Calculated properties

Al₃AsSb₂ (#156), under biaxial strain of -3% in the (112̄0) plane by DFT (PBE) -> lowest optical phonon at the zone centre (negative if imaginary) 41.58 cm⁻¹
ordered PbS₀.₅Te₀.₅ (#129), under 4.5 GPa by DFT (PBEsol) -> volume 27.3 Å³ per atom
HgGaSe₂ (#121) by MACE-MPA-0 (machine-learned potential) -> formation energy -0.24 eV per atom
Ni₃Te₂ (#11), under biaxial strain of -0.5% in the (001) plane by rSCAN -> density of states within about 0.2 eV of the Fermi level 0.756 states/eV per atom
B₃AlP₃As (#156) by rSCAN (remark: doubtful: it includes the strain energy of another functional's geometry) -> formation energy -0.24 eV per atom
TaPtSe₄ (#10) by rev-vdW-DF2 -> volume 22.6 Å³ per atom
CoRh₄Al₅ (#83) by DFT (PBE) -> volume 13.2 Å³ per atom
NaLiZr₄O₈ (#216) by PET-OMat-S (machine-learned potential) -> shear modulus (Hill average) 38.02 GPa, Young's modulus (Hill average) 101.2 GPa, elastic constant C11 132.9 GPa, elastic constant C12 82.75 GPa, elastic constant C44 50.28 GPa